tetragonal Ir2VO6 (iridium vanadium oxide) (space group P42/mnm, tetragonal), (110) slab by RPBE => RPBE E_ads(CH4, molecular) -0.09 eV